DFT results

compound & system & theory & remark & result \\
\hline
isolated neutral B–Nb atom pair & state: lowest found, energy reference: free atoms & scalar-relativistic CCSD(T) & not checked against measurements & E_int at R = 1.5 Å -0.752 eV; E_int at R = 1.6 Å -1.911 eV \\
isolated neutral Mg–I atom pair & state: lowest found, energy reference: free atoms & scalar-relativistic CCSD(T) & not checked against measurements & E_int at R = 0.5 Å 1217.2 eV; E_int at R = 0.6 Å 719.2 eV; E_int at R = 0.7 Å 448.2 eV; E_int at R = 0.8 Å 277.1 eV; E_int at R = 0.9 Å 173.5 eV; E_int at R = 1 Å 112.1 eV \\
an isolated pair of neutral Ag and Ba atoms & lowest electronic state found, relative to the separate atoms & scalar-relativistic Hartree-Fock & not checked against measurements & E_int at R = 2.4 Å 1.595 eV; E_int at R = 2.6 Å 0.622 eV \\
an isolated pair of neutral Zn and Pb atoms & lowest electronic state found, relative to the separate atoms & scalar-relativistic r²SCAN & not checked against measurements & E_int at R = 0.35 Å 8568.7 eV; E_int at R = 0.4 Å 5892.5 eV; E_int at R = 0.45 Å 4172.3 eV; E_int at R = 0.5 Å 2991.6 eV; E_int at R = 0.6 Å 1577.1 eV; E_int at R = 0.7 Å 887.1 eV \\
an isolated pair of neutral P and Te atoms & lowest electronic state found, relative to the separate atoms & scalar-relativistic ωB97M-V & not checked against measurements & E_int at R = 1.2 Å 61.48 eV; E_int at R = 1.3 Å 41.01 eV; E_int at R = 1.4 Å 26.40 eV; E_int at R = 1.5 Å 16.06 eV; E_int at R = 1.6 Å 8.896 eV; E_int at R = 1.8 Å 0.880 eV \\
isolated neutral Ru–Xe atom pair & state: lowest found, energy reference: free atoms & scalar-relativistic CCSD(T) & not checked against measurements & E_int at R = 1.5 Å 33.92 eV; E_int at R = 1.6 Å 22.48 eV; E_int at R = 1.8 Å 9.658 eV; E_int at R = 2 Å 3.963 eV; E_int at R = 2.2 Å 1.635 eV; E_int at R = 2.4 Å 0.863 eV \\
isolated neutral C–Al atom pair & state: lowest found, energy reference: free atoms & scalar-relativistic PBE0 & not checked against measurements & E_int at R = 1.3 Å 4.316 eV; E_int at R = 1.4 Å 1.301 eV; E_int at R = 1.5 Å -0.576 eV; E_int at R = 1.6 Å -2.023 eV \\
an isolated pair of neutral Rb and Zr atoms & lowest electronic state found, relative to the separate atoms & scalar-relativistic Hartree-Fock & not checked against measurements & E_int at R = 1.3 Å 68.45 eV; E_int at R = 1.4 Å 48.14 eV; E_int at R = 1.5 Å 34.34 eV; E_int at R = 1.6 Å 24.52 eV; E_int at R = 1.8 Å 12.67 eV; E_int at R = 2 Å 6.695 eV \\
isolated neutral B–Os atom pair & state: lowest found, energy reference: free atoms & scalar-relativistic LDA & not checked against measurements; lacks spin-orbit coupling, which matters here & E_int at R = 1.3 Å 1.465 eV; E_int at R = 1.4 Å -2.279 eV; E_int at R = 1.5 Å -4.484 eV \\
an isolated pair of neutral Y and Bi atoms & lowest electronic state found, relative to the separate atoms & scalar-relativistic Hartree-Fock & not checked against measurements; lacks spin-orbit coupling, which matters here & E_int at R = 1.1 Å 202.7 eV; E_int at R = 1.2 Å 138.7 eV; E_int at R = 1.3 Å 96.48 eV; E_int at R = 1.4 Å 67.50 eV; E_int at R = 1.5 Å 47.50 eV; E_int at R = 1.6 Å 33.62 eV \\
isolated neutral Zr–Sb atom pair & state: lowest found, energy reference: free atoms & scalar-relativistic r²SCAN & not checked against measurements; r2SCAN's free Zr atom has a configuration that isn't the lowest in CCSD(T) & E_int at R = 1.8 Å 8.908 eV; E_int at R = 2 Å 2.180 eV; E_int at R = 2.2 Å -1.126 eV; E_int at R = 2.4 Å -2.304 eV \\
an isolated pair of neutral Zn and Ir atoms & lowest electronic state found, relative to the separate atoms & scalar-relativistic r²SCAN & not checked against measurements; lacks spin-orbit coupling, which matters here & E_int at R = 1 Å 167.4 eV; E_int at R = 1.1 Å 104.2 eV; E_int at R = 1.2 Å 65.40 eV; E_int at R = 1.3 Å 41.25 eV; E_int at R = 1.4 Å 25.93 eV; E_int at R = 1.5 Å 16.08 eV \\
an isolated pair of neutral Mo and Sn atoms & lowest electronic state found, relative to the separate atoms & scalar-relativistic LDA & not checked against measurements & E_int at R = 0.8 Å 589.6 eV; E_int at R = 0.9 Å 362.5 eV; E_int at R = 1 Å 232.4 eV; E_int at R = 1.1 Å 152.7 eV; E_int at R = 1.2 Å 101.1 eV; E_int at R = 1.3 Å 67.07 eV \\
isolated neutral In–Ba atom pair & state: lowest found, energy reference: free atoms & scalar-relativistic LDA & not checked against measurements & E_int at R = 2.4 Å 0.905 eV; E_int at R = 2.6 Å -0.282 eV; E_int at R = 2.8 Å -0.861 eV \\
isolated neutral C–Xe atom pair & state: lowest found, energy reference: free atoms & scalar-relativistic r²SCAN & not checked against measurements & E_int at R = 1 Å 71.61 eV; E_int at R = 1.1 Å 46.64 eV; E_int at R = 1.2 Å 29.98 eV; E_int at R = 1.3 Å 19.08 eV; E_int at R = 1.4 Å 12.04 eV; E_int at R = 1.5 Å 7.520 eV \\
isolated neutral Si–Ru atom pair & state: lowest found, energy reference: free atoms & scalar-relativistic MP2 & not checked against measurements & E_int at R = 0.5 Å 1157.1 eV; E_int at R = 0.6 Å 659.4 eV; E_int at R = 0.7 Å 400.7 eV; E_int at R = 0.8 Å 251.3 eV; E_int at R = 0.9 Å 157.6 eV; E_int at R = 1 Å 96.41 eV \\
isolated neutral Ne–Tl atom pair & state: lowest found, energy reference: free atoms & scalar-relativistic PBE0 & not checked against measurements & E_int at R = 0.6 Å 698.0 eV; E_int at R = 0.7 Å 411.4 eV; E_int at R = 0.8 Å 253.7 eV \\
an isolated pair of neutral Ne and Na atoms & lowest electronic state found, relative to the separate atoms & scalar-relativistic Hartree-Fock & not checked against measurements & E_int at R = 1.4 Å 5.133 eV; E_int at R = 1.5 Å 3.233 eV; E_int at R = 1.6 Å 2.072 eV; E_int at R = 1.8 Å 0.924 eV; E_int at R = 2 Å 0.483 eV; E_int at R = 2.2 Å 0.301 eV \\
isolated neutral Se–Hg atom pair & state: lowest found, energy reference: free atoms & scalar-relativistic LDA & not checked against measurements & E_int at R = 0.8 Å 590.2 eV; E_int at R = 0.9 Å 361.4 eV; E_int at R = 1 Å 222.5 eV; E_int at R = 1.1 Å 138.2 eV; E_int at R = 1.2 Å 86.62 eV; E_int at R = 1.3 Å 54.55 eV \\
isolated neutral As–Pb atom pair & state: lowest found, energy reference: free atoms & scalar-relativistic Hartree-Fock & not checked against measurements; lacks spin-orbit coupling, which matters here & E_int at R = 1.1 Å 148.0 eV; E_int at R = 1.2 Å 95.28 eV; E_int at R = 1.3 Å 62.23 eV; E_int at R = 1.4 Å 40.98 eV; E_int at R = 1.5 Å 27.02 eV; E_int at R = 1.6 Å 17.70 eV \\
an isolated pair of neutral Sb and La atoms & lowest electronic state found, relative to the separate atoms & scalar-relativistic MP2 & not checked against measurements; less sure, as one determinant describes the pair poorly & E_int at R = 0.9 Å 498.2 eV \\
isolated neutral Sr–Pb atom pair & state: lowest found, energy reference: free atoms & scalar-relativistic CCSD(T) & not checked against measurements; lacks spin-orbit coupling, which matters here & E_int at R = 1.1 Å 188.6 eV; E_int at R = 1.2 Å 127.4 eV; E_int at R = 1.3 Å 87.60 eV; E_int at R = 1.4 Å 60.99 eV; E_int at R = 1.5 Å 42.81 eV; E_int at R = 1.6 Å 30.21 eV \\
isolated neutral Y–Zr atom pair & state: lowest found, energy reference: free atoms & scalar-relativistic r²SCAN & not checked against measurements & E_int at R = 0.3 Å 9657.9 eV; E_int at R = 0.35 Å 6461.2 eV; E_int at R = 0.4 Å 4556.0 eV; E_int at R = 0.45 Å 3297.8 eV; E_int at R = 0.5 Å 2353.6 eV; E_int at R = 0.6 Å 1288.3 eV \\
isolated neutral Cs–Ta atom pair & state: lowest found, energy reference: free atoms & scalar-relativistic LDA & not checked against measurements & E_int at R = 0.9 Å 484.9 eV; E_int at R = 1 Å 310.8 eV; E_int at R = 1.1 Å 202.7 eV \\